{"compound": "PdNiF₆", "space_group": "No. 148", "system": "Co_Ni, 1 in 4", "method": "PBEsol", "ΔE_sub [eV]": -0.41}
{"compound": "YSc₄In₃N₈", "space_group": "No. 10", "system": "Lu_Sc (site 2 of 2), 1 in 12", "method": "r2SCAN", "ΔE_sub [eV]": 0.18}
{"compound": "CoNi₂Cu₂", "space_group": "No. 164", "system": "Mn_Co, 1 in 7", "method": "PBEsol", "ΔE_sub [eV]": 0.01}
{"compound": "chalcopyrite AgAlTe₂", "system": "Ga_Ag, 1 in 8", "method": "r2SCAN", "ΔE_sub [eV]": 1.19}